{"compound": "Gd2Te5", "space_group": "Cmcm", "method": "r2SCAN+rVV10", "bulk elastic modulus [GPa]": 50}
{"compound": "CdMg2Te3", "space_group": "Cc", "method": "a fit to the RPA's screening (on r2SCAN's bands)", "screening wave vector [Å⁻¹]": 1.10}
{"compound": "K2MnF8", "space_group": "Pnma", "method": "r2SCAN+rVV10", "shear modulus of elasticity [GPa]": 14, "Young's modulus E [GPa]": 37}
{"compound": "Ca3F40NiTi8", "space_group": "P1", "method": "GGA-PBEsol", "E_f [eV per atom]": -3.38}